First-principles data

Task: estimate the HSEsol result for Mg45Cd3N32 (space group R3).
Answer: net magnetic moment 0.0 μB/atom

Q: What does r2SCAN+rVV10 give for Na3Cd2TaO6 (space group C2/m)?
A: The net magnetic moment is 0.0 μB/atom.

Q: What does r2SCAN+D4 give for Pt2GaGeSe8 (space group P2/m)?
A: The net magnetic moment is 0.0 μB/atom.

Q: What does r2SCAN meta-GGA give for angelellite (Fe4O3(AsO4)2) (space group P-1)?
A: The net magnetic moment is 0.0 μB/atom.

Q: What does r2SCAN meta-GGA give for FeB-type HfSi (space group Pnma)?
A: The net magnetic moment is 0.0 μB/atom.

Q: What does r2SCAN+U give for YCu2O4 (space group C2/c)?
A: The net magnetic moment is 0.0 μB/atom.

Task: estimate the r2SCAN meta-GGA result for Th2BeGa2Si3 (space group P6_3/mmc).
Answer: net magnetic moment 0.0 μB/atom

Task: estimate the r2SCAN meta-GGA result for Lu15NiScTi7O40 (space group P1).
Answer: net magnetic moment 0.0 μB/atom

Task: estimate the r2SCAN meta-GGA result for PtSiS (space group Pca21).
Answer: net magnetic moment 0.0 μB/atom

Task: estimate the r2SCAN+U result for NiVO3 (space group P-1).
Answer: net magnetic moment 0.0 μB/atom

Q: What does r2SCAN meta-GGA give for Li7Sr8Mg2MnGa8Al14N31 (space group P1) (remark: the magnetic order is undecided)?
A: The net magnetic moment is 0.1 μB/atom.

Q: What does r2SCAN+rVV10 give for AuRhS2 (space group R3m)?
A: The net magnetic moment is 0.0 μB/atom.

Task: estimate the r2SCAN meta-GGA result for Rh4Ga2Al3 (space group I4/mmm).
Answer: net magnetic moment 0.0 μB/atom

Task: estimate the r2SCAN meta-GGA result for Hf2TiO6 (space group C2/c).
Answer: net magnetic moment 0.0 μB/atom

Task: estimate the rev-vdW-DF2 result for Sr4Nd4Ga3AlO16 (space group P1) (remark: 4f moments left out).
Answer: net magnetic moment 0.0 μB/atom

Task: estimate the r2SCAN meta-GGA result for Cs2Ba2HfNb2O10 (space group Fmm2).
Answer: net magnetic moment 0.0 μB/atom

Q: What does r2SCAN meta-GGA give for ZnCO3 (space group P4122)?
A: The net magnetic moment is 0.0 μB/atom.

Q: What does r2SCAN meta-GGA give for Hf2MoC3 (space group P6_3/mmc)?
A: The net magnetic moment is 0.0 μB/atom.

Task: estimate the r2SCAN meta-GGA result for HfZrSi2Se2 (space group P4mm).
Answer: net magnetic moment 0.0 μB/atom

Q: What does HSE06 hybrid DFT give for Al2Se3 (aluminium selenide) (space group Imm2)?
A: The net magnetic moment is 0.0 μB/atom.

Q: What does r2SCAN meta-GGA give for V9Hg2B16 (space group R-3m)?
A: The net magnetic moment is 0.0 μB/atom.

Task: estimate the r2SCAN meta-GGA result for Sr3Ge4Se (space group I4/mcm).
Answer: net magnetic moment 0.0 μB/atom

Task: estimate the r2SCAN meta-GGA result for K2ReO4 (space group I4/mmm).
Answer: net magnetic moment 0.0 μB/atom

Task: estimate the r2SCAN meta-GGA result for SiB2S (space group I-42d).
Answer: net magnetic moment 0.0 μB/atom

Task: estimate the r2SCAN meta-GGA result for Sr2CdS3 (space group P-3m1).
Answer: net magnetic moment 0.0 μB/atom

Task: estimate the r2SCAN meta-GGA result for W4Si11N20 (space group P-3m1).
Answer: net magnetic moment 0.0 μB/atom

Q: What does r2SCAN+rVV10 give for InCl (indium(I) chloride) (space group Cmcm)?
A: The net magnetic moment is 0.0 μB/atom.

Task: estimate the r2SCANh result for Al32BiAs31 (space group P-43m).
Answer: net magnetic moment 0.0 μB/atom

Q: What does r2SCAN meta-GGA give for Cu4GeS4 (space group P2_1/c)?
A: The net magnetic moment is 0.0 μB/atom.

Q: What does r2SCAN+rVV10 give for CdBeTe2 (space group I-42d)?
A: The net magnetic moment is 0.0 μB/atom.

Q: What does r2SCAN meta-GGA give for CuHf8C4S8 (space group P3m1)?
A: The net magnetic moment is 0.0 μB/atom.

Q: What does HSE06 hybrid DFT give for Ag2BiIF4 (space group P4/mmm)?
A: The net magnetic moment is 0.0 μB/atom.